AlW3B3 in Cmcm, orthorhombic, neutral Al vacancy (V(Al)); r2SCAN; change in net spin moment caused by a single vacancy: 0.00 Bohr magnetons
HfRaN2 in Pna21, orthorhombic; a fit to the RPA's screening (on r2SCAN's bands); inverse screening radius: 1.31 Å⁻¹